crystal  symmetry  functional  remark  enthalpy of formation [eV per atom]
AuSiAs  R3m, no. 160  PBEsol  -  0.0
Ba3Li2Zn  P4/mmm, no. 123  optB86b-vdW  doubtful: it includes the strain energy of another functional's geometry  -0.1
MoSi2C3  Imm2, no. 44  RPA@r²SCAN  -  0.3
ordered Ga0.5In0.5Se  R3m, no. 160  PET-MAD-S 1.6 (machine-learned potential)  -  -0.5
FeNiCo2Ge8  Immm, no. 71  SevenNet-l3i5 (machine-learned potential)  doubtful: it relaxed to a cell whose proportions differ from the given one's by over 8%  -0.1
SbScS2Te  Cm  rVV10  -  -1.0
Cd4SnSe5  I4/mmm, no. 139  MACE-MPA-0 (machine-learned potential)  -  -0.5
Fr2LuInI6  Fm-3m, no. 225  HSE06  -  -1.5
Cu2CrS4  P-42m, no. 111  LDA  -  -0.5
K2TaBiO6  Fm-3m, no. 225  r²SCAN+rVV10  -  -2.1
Ba3SrZn2S6  Cm  PET-OMat-S (machine-learned potential)  -  -1.5
Ba2AgGa  R3m, no. 160  TM  doubtful: it includes the strain energy of another functional's geometry  -0.2